Simulation summary

Crystal; Case; Theory; Remark; Result
methylated amorphous SiO2 (a model of SiOCH), with 2.8 Si-CH3 and 1.4 OH per nm²; "tris(dimethylamino)silane adsorbed on a full inhibitor layer of (dimethylamino)trimethylsilane (bound by SiMe3(NMe2) + H* → SiC3H9* + C2H7N; 0.7 per nm²), 1.45 nm² cell"; transition-state theory on optB88-vdW//r2SCAN+rVV10; "not checked against measurements; one patch of a glass that a learned potential made; the slab may have a lower form; with estimated vibrations"; "Arrhenius activation energy of molecular desorption (250 °C) 0.92 eV; log10 of the rate constant of molecular desorption in s⁻¹ (150 °C) 7.4; log10 of the rate constant of molecular desorption in s⁻¹ (250 °C) 9.5; log10 of the rate constant of molecular desorption in s⁻¹ (350 °C) 10.9"
amorphous HfO2 with 6.7 OH/nm²; "tris(cyclopentadienyl)lanthanum adsorbed on a full inhibitor layer of butanethiol (bound by BuSH + OH* → C4H9S* + H2O; 3.3 per nm²), less one molecule per cell,, 1.19 nm² cell, gas at 10 Pa"; transition-state theory on ωB97M-V//r2SCAN+rVV10; "not checked against measurements; one patch of a glass that a learned potential made; with estimated vibrations"; log10 of the equilibrium fractional coverage by the intact molecule, ignoring reactions (250 °C) -0.1